bare (0001) face of ruthenium, reaction Hf(NMe2)4 → Hf(NMe2)3* + NMe2* (Hf(NMe2)4 = tetrakis(dimethylamido)hafnium) at a full inhibitor layer of benzenethiol (bound by PhSH → C6H5* + S* + ½ H2; 1.9 per nm²), cell footprint 1.57 nm² / rev-vdW-DF2//r2SCAN+rVV10 (remark: not checked against measurements; the inhibitors move aside, over an unknown barrier) / reaction energy with the products still adsorbed, referenced to the separated reactants 0.38 eV
non-crystalline SiO2 with 4.1 surface OH groups per square nanometer, reaction O-H* + Ru(dmbd)(CO)3 → O-Ru(CO)3(dmbd·H)* (Ru(dmbd)(CO)3 = tricarbonyl(2,3-dimethylbutadiene)ruthenium) at a full inhibitor layer of butylphosphonic acid (bound by BuPO3H2 + OH* → PC4H10O3* + H2O; 3.4 per nm²), less one molecule per cell,, cell footprint 1.45 nm² / optB88-vdW//r2SCAN+rVV10 (remark: not checked against measurements; one patch of a glass that a learned potential made; the slab has a lower form) / reaction energy with the products still adsorbed, referenced to the separated reactants -0.08 eV
SiH3(a) → SiH2(a) + H(a) on the Mo(321) facet / rev-vdW-DF2 (remark: not checked against measurements) / ΔrE for separately adsorbed species -0.46 eV
SiH3CH3(a) → SiH2CH3(a) + H(a) on the Cu(111) facet / r2SCAN+rVV10//rev-vdW-DF2 (remark: not checked against measurements) / ΔrE for separately adsorbed species -0.53 eV
reaction Ir(EtCp)(CO)* → Ir(CO)* + (EtCp)* on Ir(111) / optB88-vdW//rev-vdW-DF2 (remark: this method puts whole depositions too far uphill) / ΔrE for separately adsorbed species 0.37 eV
NH2/NH-terminated amorphous Si3N4 (4.3 NH2/nm², 4.3 NH/nm²), reaction RuO4 → RuO4* (in which the surface's Si-N bond parts) at a full inhibitor layer of butylamine (bound by BuNH2 → C4H11N*; 1.7 per nm²), less one molecule per cell,, cell footprint 1.16 nm² / r2SCAN+rVV10 (remark: not checked against measurements; its edge-sharing tetrahedra may be unusually reactive; one patch of a glass that a learned potential made; other bonds change too; the slab has a lower form) / reaction energy with the products still adsorbed, referenced to the separated reactants -0.38 eV
bare (110) face of tungsten, reaction [C5H7O2]* + Ru(tmm)(CO)3 → [C5H7O2]Ru(tmm)(CO)2* + CO (Ru(tmm)(CO)3 = tricarbonyl(trimethylenemethane)ruthenium) at a full inhibitor layer of acetylacetone (enol) (bound by Hacac → C5H7O2* + ½ H2; 2.7 per nm²), cell footprint 1.48 nm² / optB88-vdW//r2SCAN+rVV10 (remark: not checked against measurements) / reaction energy with the products still adsorbed, referenced to the separated reactants 0.73 eV / ΔEr for non-interacting reactants going to non-interacting products 2.22 eV
reaction (Cp)* → CHCHCHCHCH* on Rh(111) precovered with 9.9 O per nm², 1.01 nm² of surface per periodic cell / RPBE//rev-vdW-DF2 (remark: not checked against measurements; the layer rearranges into a higher form than its reference, and a lower one may exist; the search may have missed a lower arrangement of the layer) / ΔrE for separately adsorbed species 1.60 eV
reaction Ta((CH3)3CN)(N(CH3)2)3(NH)* → Ta((CH3)3CN)(N(CH3)2)3* + NH* on N-terminated ε-TaN(10-11) / r2SCAN+rVV10//rev-vdW-DF2 (remark: this method puts whole depositions too far uphill) / ΔrE for separately adsorbed species -0.56 eV
Si27C18O45H54 model of organosilicate glass (SiCOH) with a methyl-to-silicon ratio of 2:3, reaction Si-O + H2 → Si-H + H-O of one molecule with one Si-O bond, site selected for a low-energy activated complex, Si–O distance 1.63 Å, first shell of 3 O and 1 C for the attacked Si and 2 Si for the leaving O, Si–O–Si = 134° / PBE0-D3(BJ) on r2SCAN+rVV10 geometries (remark: the same calculation in r2SCAN+rVV10 missed its lab check on reaction energies; the glass is a bond-switching model) / ΔEr with respect to the isolated gas molecule and the empty glass host (exothermic if < 0) 1.10 eV
hydrogenated amorphous silicon carbonitride (SiCN:H) with 39% H (modelled as Si36N22C28H54), reaction Si-H + HCl → Si-Cl + H2 of one molecule with one Si-H bond, mean over 3 typical bonds / rev-vdW-DF2 on r2SCAN+rVV10 geometries (remark: the same calculation in r2SCAN+rVV10 missed its lab check on reaction energies; the glass is a bond-switching model) / E(reacted glass) + E(gas-phase by-product) − E(pristine glass) − E(gas-phase reactant) -0.95 eV
Ni(111) surface reaction H* + ZnCl* → HCl* + Zn* / optB88-vdW//rev-vdW-DF2 (remark: this method puts whole depositions too far uphill) / ΔrE for separately adsorbed species 1.44 eV
dissociation of adsorbed HCl into adsorbed Cl and H atoms on the Si-terminated (021) surface of C49-TiSi2 (lattice constants a < c < b) / rev-vdW-DF2 (remark: not checked against measurements) / ΔrE for separately adsorbed species -1.66 eV
*Mo(NH2)(CO)5 → *Mo(CO)5 + *NH2 on β-Mo2N(001) (Mo/N-terminated) / optB88-vdW//rev-vdW-DF2 (remark: this method puts whole depositions too far uphill) / ΔrE for separately adsorbed species -1.20 eV